| compound | system | theory | remark | Zn 2p XPS binding-energy shift from the element's average in the defect-free film (mean over 4 Zn-occupied sites) [eV] | lowest Zn 2p binding energy shift among 4 Zn sites with respect to the Zn average in the defect-free film [eV] | ΔBE(Zn 2p) relative to the Zn mean in the defect-free film (max of 4 Zn sites) [eV] |
|---|---|---|---|---|---|---|
| low-density non-crystalline InGaZnO4 (mass density 5.24 g/cm³) | metal with a share of the trapped electrons at interstitial H (charge -1; with two electrons trapped on metals) | HSE06 ΔSCF on r2SCAN geometries | not checked against measurements; a learned potential made the glass; without the cell's charged background, about 0.2 eV higher per unit of positive charge; some sites may ionize in a larger cell; most sites include a lasting rearrangement of the glass; most sites are probably less stable than at charge +1 | 0.07 | -0.25 | 0.63 |